When a Sb atom occupying a Si lattice site (Sb_Si) (site 4 of 4) in triclinic Sn4Si4CGe7 (space group #1) (1 out of 8) is calculated with DFT-r2SCAN, the lattice parameter a is 4.066 angstrom, the b lattice parameter is 7.005 angstrom, the c is 13.89 angstrom, the mean separation between the doped site and its nearest neighbour (NN) is 2.227 angstrom and the per-atom volume change ΔV/V_0 is 2.525 %.
When monoclinic indium gallium selenide InGaSe3 (space group #9) is calculated with DFT-HSE06, the lattice parameter a is 7.006 angstrom, the b lattice parameter is 12.14 angstrom, the c is 7.016 angstrom, the ρ is 5.033 g/cm3, the avg. NN distance r_NN is 2.427 angstrom and the ∠(a, c) of the conventional cell is 111.2 °.
We ran DFT-r2SCAN on an Ag atom occupying an Au lattice site (Ag_Au) in monoclinic K3NaAu2Bi2 intermetallic (space group #6) (1 out of 8) and found that its lattice parameter a is 6.307 angstrom, its b lattice parameter is 6.443 angstrom, its c is 6.828 angstrom, its ⟨d⟩ from the doped site to its 2 NNs is 2.784 angstrom and its per-atom volume change ΔV/V_0 is 0.132 %.
We ran DFT-r2SCAN on orthorhombic Ti3Rh intermetallic (space group #63) and found that its lattice parameter a is 6.383 angstrom, its b lattice parameter is 8.894 angstrom, its c is 4.399 angstrom, its ρ is 6.556 g/cm3, its avg. NN distance r_NN is 2.633 angstrom and its shortest interatomic distance d_min is 2.615 angstrom.